When the reaction Ru(dmpd)* + H2 → RuH* + Hdmpd on amorphous SiO2 with 4.1 OH per nm², carrying the product of O-H* + Ru(dmpd)2 → O-Ru(dmpd)* + Hdmpd (1.45 nm² cell, gas at 10 Pa) is calculated with transition-state theory on ωB97M-V//r2SCAN+rVV10 (remark: not checked against measurements; a spin crossing wasn't calculated; one patch of a glass that a learned potential made; the precursor's own reaction is doubtful; the product can fall back, so it assumes a further step that takes 1 s; the slab has a lower form), the log10 of the net rate per site in s⁻¹, ignoring competing reactions (150 °C) is -7.1, the log10 of the net rate per site in s⁻¹, ignoring competing reactions (250 °C) is -7.8, the log10 of the net rate per site in s⁻¹, ignoring competing reactions (350 °C) is -6.5 and the log10 of the net rate per site in s⁻¹, ignoring competing reactions (450 °C) is -4.3.